First-principles data

| Formula | Space group | Functional | Remark | ΔH_mix relative to Ge₂SiN₄ (Pm) and Ge₂SnN₄ (Pm) [meV per atom] |
|---|---|---|---|---|
| Ge4 N8 Si1 Sn1 | Pm | revPBE | doubtful: it includes the strain energy of another functional's geometry | 28.09 |